Computed values

Crystal	System	Theory	Remark	Result
K/Cu(100) (single adatom)	-	transition-state theory on PBEsol with r2SCAN+rVV10's prefactor	the same calculation in r2SCAN+rVV10 missed its lab check on barriers; only a scale, as the barrier is under 3 kT	jump rate per path along the easiest diffusion direction at 25 °C 2.6e+11 s⁻¹; jump rate per path along the easiest diffusion direction at 100 °C 3.4e+11 s⁻¹; jump rate per path along the easiest diffusion direction at 250 °C 4.7e+11 s⁻¹; jump rate per path along the easiest diffusion direction at 400 °C 5.6e+11 s⁻¹
phosphorus at the coincidence-lattice interface of copper (111) with the nitrogen-terminated (111) face of TiN	1 solute per 0.66 nm², 4:3 surface unit cell match, twist angle 30°, TiN strain -2.4% and -2.4%	GGA-PBEsol	not checked against measurements; an idealized interface, with no sites tried inside the TiN	segregation energy at the most stable site, relative to a substitutional site in bulk Cu (negative = favorable segregation) -0.35 eV
Ta + Re system (two neutral atoms in free space)	energies in the center-of-mass system, collision at zero impact parameter, lowest state found	scalar-relativistic Hartree-Fock	not checked against measurements	turning-point distance for a collision energy of 300 eV 0.978 angstrom; turning-point distance for a collision energy of 1000 eV 0.756 angstrom; turning-point distance for a collision energy of 3000 eV 0.577 angstrom
the gas-phase dissociation Si2H5(NiPr2) → SiH3SiHN(CH(CH3)2)2 + H	parent molecule: (diisopropylamino)disilane	CCSD(T)//ωB97X-D3(BJ)	not checked against measurements	bond dissociation energy D_0 3.62 eV